Calculated properties

AB-type thermal ALD process for NiSi on Ni/Si-terminated NiSi(111) (A = Ni(EtCp)2, B = SiH<sub>4</sub>), doses: 10 Pa for 2 s then 100 Pa for 10 s, with 5 s purges / a mean-field microkinetic model on optB88-vdW//rev-vdW-DF2 (worse than guessing on published processes) (remark: this model missed its lab check; growth from the precursor alone may be false; the model has no sink for the precursor's carbon, so any that stays limits growth; self-limited growth) / net Ni growth per cycle at 100 °C: 0.33 atoms/nm² / net Si growth per cycle at 100 °C: 0.33 atoms/nm²
monoclinic hafnium oxide (space group P2<sub>1</sub>/c), pair made of an interstitial copper atom and strontium replacing hafnium, charge +1 / DFT-r2SCAN (remark: such values missed their lab check) / O 1s XPS binding energy shift from the pristine host (initial-state approximation, one atom 1.4 Å away from the defect center): 1.08 eV / O 1s XPS binding energy shift from the pristine host (initial-state approximation, one atom 1.5 Å away from the defect center): 1.19 eV / O 1s XPS binding energy shift from the pristine host (initial-state approximation, one atom 2.4 Å away from the defect center): -0.14 eV / O 1s XPS binding energy shift from the pristine host (initial-state approximation, one atom 2.7 Å away from the defect center): -0.42 eV / O 1s XPS binding energy shift from the pristine host (initial-state approximation, one atom 2.9 Å away from the defect center): -0.21 eV / O 1s XPS binding energy shift from the pristine host (initial-state approximation, one atom 3.0 Å away from the defect center): 0.28 eV
β-ZrF<sub>4</sub>(100) + 1 ZrF<sub>4</sub> unit, ligand transfer F* + SOCl2 → Cl* + SOFCl, which hands Cl to the added Zr atom (originally bonded to 6 F), 1.54 nm² cell / ωB97M-V//r2SCAN+rVV10 (remark: not checked against measurements) / adsorption energy before reaction (negative if bound): -1.11 eV / ΔE<sub>rxn</sub> (separated reactants → separated products): 0.14 eV / energy of reaction from the isolated reactants to the adsorbed products, without desorption: -0.24 eV / E<sub>des</sub>(product): 0.38 eV
diffusion of the interstitial O along the (211) twin boundary in C11b MoSi2 / DFT-PBEsol (remark: not checked against measurements) / activation energy for migration along [1-20]: 1.09 eV / activation energy for migration along [21-5]: 1.09 eV / lowest-direction migration energy relative to bulk: 0.21 eV / migration barrier in the easiest direction minus the bulk's, plus the segregation energy: -1.66 eV